Crystal  Symmetry  Case  Functional  Cu–N interatomic distance (most energetically favourable geometry identified) [Å]
RuAl  Pm-3m  substitutional-interstitial Cu-N pair (Cu on the Ru site), isostructural with CsCl, 108 atomic sites per supercell  r2SCAN  4.69